Simulation summary

Q: What does DFT-r2SCAN give for Ca₂MgTl (Fm3̄m, #225)?
A: The magnetic moment is 0.00 Bohr magnetons per atom.

Q: What does r²SCAN+rVV10 give for Y₂MgCBr₄ (R3̄m, #166)?
A: The magnetic moment is 0.00 Bohr magnetons per atom.

Q: What does DFT-PBE give for BaLaIn₂ (Cmmm, #65)?
A: The magnetic moment is 0.00 Bohr magnetons per atom.

Task: estimate the DFT-r2SCAN result for Ta₄NiBeH (I222, #23).
Answer: magnetic moment 0.00 Bohr magnetons per atom

Q: What does r²SCAN+rVV10 give for LiInSnTe₄ (I4̄, #82)?
A: The magnetic moment is 0.00 Bohr magnetons per atom.

Task: estimate the r²SCAN+rVV10 result for Mg₂RuH₆ (Fm3̄m, #225).
Answer: magnetic moment 0.00 Bohr magnetons per atom

Task: estimate the DFT-r2SCAN result for W₃Al₈ (C2/m, #12).
Answer: magnetic moment 0.00 Bohr magnetons per atom

Q: What does optB86b-vdW give for InSn₂Br₅ (I4/mcm, #140)?
A: The magnetic moment is 0.00 Bohr magnetons per atom.

Q: What does r²SCAN+rVV10 give for Cs3RhClF5 (Cm)?
A: The magnetic moment is 0.00 Bohr magnetons per atom.

Task: estimate the DFT-r2SCAN result for PdPtZn₂ (P4/mmm, #123).
Answer: magnetic moment 0.00 Bohr magnetons per atom

Task: estimate the r²SCAN+rVV10 result for Sr2NbO4 (I4/mmm).
Answer: magnetic moment 0.00 Bohr magnetons per atom

Task: estimate the DFT-PBEsol result for SrSmO(BO3) (R32) (remark: 4f moments left out).
Answer: magnetic moment 0.00 Bohr magnetons per atom

Task: estimate the DFT-r2SCAN result for Heusler Ru2NbGa (Fm-3m).
Answer: magnetic moment 0.00 Bohr magnetons per atom

Q: What does DFT-r2SCAN give for LiCa₂Tl (Fm3̄m, #225)?
A: The magnetic moment is 0.00 Bohr magnetons per atom.

Q: What does r²SCAN+rVV10 give for CaZnAsF (R-3m)?
A: The magnetic moment is 0.00 Bohr magnetons per atom.

Task: estimate the DFT-r2SCAN result for BaB₂O₃F₂ (C2, #5).
Answer: magnetic moment 0.00 Bohr magnetons per atom